[LDA] Sc3TaCo4 [P4/mmm]: density of states within about 0.2 eV of the Fermi level = 0.892 states/eV per atom
[MS-B86bl] Ru5MoSi4 [#123]: density of states within about 0.2 eV of the Fermi level = 0.289 states/eV per atom
[MGGAC] Al5CuPt4 [#123]: density of states within about 0.2 eV of the Fermi level = 0.256 states/eV per atom
[LDA] CuNi4Pt5 [#123]: density of states within about 0.2 eV of the Fermi level = 1.610 states/eV per atom, spin polarisation near the Fermi level = -10.81 %, largest spin moment on one atom = 0.308 μB
[LDA] Hf2TiCrN4 [Pmm2], -0.8% biaxial strain in the (100) plane: density of states within about 0.2 eV of the Fermi level = 0.399 states/eV per atom, spin polarisation near the Fermi level = 2.29 %, largest spin moment on one atom = 1.712 μB
[LDA] Cu2Mo [#139]: density of states within about 0.2 eV of the Fermi level = 0.645 states/eV per atom, mean Fermi velocity = 5.268 10⁵ m/s
[rMS-RPBEl] Y2As [#129]: density of states within about 0.2 eV of the Fermi level = 0.694 states/eV per atom
[mBEEF] SnGaFeZr6 [#174], -3% (0001) biaxial strain: density of states within about 0.2 eV of the Fermi level = 1.228 states/eV per atom, energy relative to the unstrained cell = 17.17 meV/atom, mean in-plane stress, positive in tension = -3.417 GPa